First-principles data

With transition-state theory on r2SCAN+rVV10, we obtain for MoCl5 adsorbed on hydroxylated monoclinic HfO2(-111), with 2.3 terminal OH and 2.3 bridging OH per nm² (1.31 nm² cell) (remark: not checked against measurements; includes a rearrangement of the surface) a k_B T² d ln k_des/dT for molecular desorption at 250 °C of 3.10 eV, a log10 A (s⁻¹), molecular desorption, 250 °C of 17.4, a decadic logarithm of the molecular desorption rate constant in s⁻¹ at 150 °C of -19.5, a decadic logarithm of the molecular desorption rate constant in s⁻¹ at 250 °C of -12.4, a decadic logarithm of the molecular desorption rate constant in s⁻¹ at 350 °C of -7.6 and a decadic logarithm of the molecular desorption rate constant in s⁻¹ at 450 °C of -4.2.